Simulation summary

TPSS run on Mg2Cd3Te5 (Imm2), (100) surface, 9.2 Å film (remark: doubtful: it includes the strain energy of another functional's geometry) finished: surface energy = 0.2 J/m2
LDA run on tetragonal LaTa2Fe3(101) slab (P4/mmm), 11.6 Å slab (remark: doubtful: it includes the strain energy of another functional's geometry) finished: surface energy = 2.5 J/m2
WC run on tetragonal LaIrPtSi2(100) slab (P4/nmm), 8.4 Å slab (remark: doubtful: it includes the strain energy of another functional's geometry) finished: surface energy = 1.7 J/m2
TM run on tetragonal MgIrGe(100) slab (P4/nmm), 12.2 Å slab (remark: doubtful: it includes the strain energy of another functional's geometry) finished: surface energy = 1.7 J/m2
LDA run on orthorhombic Zr3SnN(100) slab (Cmcm), 6.9 Å slab (remark: doubtful: it includes the strain energy of another functional's geometry) finished: surface energy = 2.2 J/m2
PBEsol run on Y2PtTe (R-3m), (11-20) surface, 10.2 Å film finished: surface energy = 1.1 J/m2
r²SCAN+D3(BJ)-ATM run on tetragonal Zr6PtPd(100) slab (I4/mmm), 9.3 Å slab (remark: doubtful: it includes the strain energy of another functional's geometry) finished: surface energy = 1.9 J/m2
PET-OMAD-S (machine-learned potential) run on rhombohedral BaCuZn2(11-20) slab (R-3m), 4.3 Å slab finished: surface energy = 0.8 J/m2
PBEsol run on hexagonal VFeSb(11-20) slab (P63/mmc), 8.7 Å slab (remark: doubtful) finished: surface energy = 1.2 J/m2
HISS+SOC run on Y2Nb2C3 (C2/m), (001) surface, 10.9 Å film (remark: doubtful: it includes the strain energy of another functional's geometry) finished: surface energy = 1.9 J/m2
r²SCAN run on orthorhombic Ti5NbRu6(001) slab (Immm), 19.5 Å slab finished: surface energy = 2.7 J/m2
PBEsol run on tetragonal BaFeCoP2(100) slab (I-4m2), 7.4 Å slab finished: surface energy = 1.5 J/m2
HSE06 run on rhombohedral MgCu5(10-10) slab (R32), 7.8 Å slab (remark: doubtful: it includes the strain energy of another functional's geometry) finished: surface energy = 1.3 J/m2
r²SCAN+D3(BJ) run on tetragonal Zr8Cu(001) slab (I4/mmm), 6.3 Å slab finished: surface energy = 1.8 J/m2
r²SCAN run on W5Ag3 (Immm), (100) surface, 8.3 Å film finished: surface energy = 2.6 J/m2
r²SCAN run on rock-salt ZnO (Fm-3m), (110) surface, 4.5 Å film finished: surface energy = 1.9 J/m2
r²SCAN run on Ti2NbIn (Fm-3m), (110) surface, 9.2 Å film finished: surface energy = 1.9 J/m2
optB88-vdW run on orthorhombic sodium nickel oxide(010) slab (Pmmn), 4.5 Å slab (remark: doubtful: it includes the strain energy of another functional's geometry) finished: surface energy = 0.7 J/m2
LDA run on tetragonal strontium copper tungstate(100) slab (I4/m), 8.0 Å slab (remark: doubtful: it includes the strain energy of another functional's geometry) finished: surface energy = 1.4 J/m2
HSE06 run on tetragonal Hf5VRu4(110) slab (P4/mmm), 6.8 Å slab (remark: doubtful: it includes the strain energy of another functional's geometry) finished: surface energy = 2.2 J/m2
HSE06 run on WMo4Ge10 (Fmmm), (010) surface, 8.2 Å film (remark: doubtful: it includes the strain energy of another functional's geometry) finished: surface energy = 1.8 J/m2
PBEsol run on Pt3Ni (Pmmm), (110) surface, 6.6 Å film finished: surface energy = 1.9 J/m2
PBEsol run on Cd4ZnSeTe4 (I-4m2), (100) surface, 6.7 Å film finished: surface energy = 0.3 J/m2
r²SCAN+SOC run on Sc3Sb2Te (C2/m), (010) surface, 12.3 Å film finished: surface energy = 1.2 J/m2